## initially bare Ag(111), after adsorbing 10.4 Br per nm², removal of one surface atom as Ag(g), 0.86 nm² cell
r2SCAN+rVV10 results
remark: not checked against measurements; a rebuilt layer, which a real surface needn't reach; an upper bound
removal energy (at the easiest site found, with any ligands taken from the surface): 3.61 eV

## reconstructed fluorinated wurtzite ZnO(10-10) surface bearing F, after replacement of 3.0 O atoms per nm² with 2 F each, removal of one surface atom as ZnF2(g), 1.34 nm² cell
rev-vdW-DF2//r2SCAN+rVV10 results
remark: not checked against measurements; a rebuilt layer, which a real surface needn't reach; an upper bound
removal energy (at the easiest site found, with any ligands taken from the surface): 3.08 eV